Calculated properties

DFT-HSE06 predicts that cubic MgMnF6 [Fm-3m, #225] (spins up-down-up-down) (remark: doubtful: the k-mesh, or the interpolation on it, may be too coarse) has an energy relative to the solution from a ferromagnetic initial guess of -3.290 meV per Mn atom.
DFT (LDA) predicts that trigonal MnNi3Ga2 [P-3m1, #164] (spins 120° spiral) (remark: doubtful) has an energy relative to the solution from a ferromagnetic initial guess of 13.01 meV per Mn atom.
BEEF-vdW predicts that tetragonal BaMnNiAs2 [I-4m2, #119] (spins up-up-down) (remark: doubtful) has an energy relative to the solution from a ferromagnetic initial guess of 20.93 meV per Mn atom.
r²SCAN+rVV10 predicts that monoclinic MnSnSe4 [P2/m, #10] (spins 90° spiral) (remark: doubtful) has an energy relative to the solution from a ferromagnetic initial guess of 29.61 meV per Mn atom.
DFT (LDA) gives hexagonal Mn4SnSb3 [P-6m2, #187] (spins up-up-down) (remark: doubtful) an energy relative to the solution from a ferromagnetic initial guess of 25.48 meV per Mn atom.
HSEsol predicts that ThMn2Si2 [I4/mmm] (spins up-up-down) (remark: doubtful: it includes the strain energy of another functional's geometry) has an energy relative to the solution from a ferromagnetic initial guess of 191.9 meV per Mn atom.
TM predicts that cubic Mn3Pt [Pm-3m, #221] (spins up-up-down) (remark: doubtful) has an energy relative to the solution from a ferromagnetic initial guess of -291.5 meV per Mn atom.
DFT-r2SCAN gives orthorhombic MnCo2B4 [Immm, #71] (spins up-up-down-down) (remark: doubtful) an energy relative to the solution from a ferromagnetic initial guess of 6.608 meV per Mn atom.
LDA+U gives trigonal Ba2PbMnO6 [P-3m1, #164] (spins up-up-down) (remark: doubtful) an energy relative to the solution from a ferromagnetic initial guess of -11.70 meV per Mn atom.
rev-vdW-DF2 predicts that MnRh3Ga2 [P-3m1] (spins up-up-down-down) (remark: doubtful) has an energy relative to the solution from a ferromagnetic initial guess of 27.23 meV per Mn atom.
DFT-PBEsol predicts that MnPtCuAl [F-43m] (spins tetrahedral) (remark: doubtful) has an energy relative to the solution from a ferromagnetic initial guess of 62.82 meV per Mn atom.
DFT-PBEsol predicts that hexagonal Mn3Si [P63/mmc, #194] (spins up-up-down) (remark: doubtful: the cells may differ in a second way, such as a distortion that only some of them made, so their differences needn't come from the stated change) has an energy relative to the solution from a ferromagnetic initial guess of -21.12 meV per Mn atom.